Computed values

At the MACE-MPA-0 (machine-learned potential) level, intermetallic PrYAl4 (space group F-43m, no. 216) (under biaxial strain of +1% in the (001) plane) shows a V/N of 21.5 Å³/atom.
At the PET-MAD-S 1.6 (machine-learned potential) level, AlSc3O6 (aluminum scandium oxide) (space group R3, no. 146) (uniaxially strained by +1.5% along [0001]) shows a strain energy Es of 1.797 meV per atom and a uniaxial stress σ (positive in tension) of 3.503 GPa.